Q: What does r2SCAN+rVV10 give for C$_{4}$H$_{10}$BrNO [P2$_{1}$/c, #14]?
A: The mean Bader charge (C) is 0.39 e, the mean Bader charge (H) is 0.14 e, the mean Bader charge (O) is -1.12 e, the mean Bader charge (N) is -1.12 e and the mean Bader charge (Br) is -0.75 e.

Q: What does DFT (r2SCAN) give for Ta$_{7}$Mn$_{6}$ [R$\bar{3}$m, #166]?
A: The volume is 15 Å³/atom.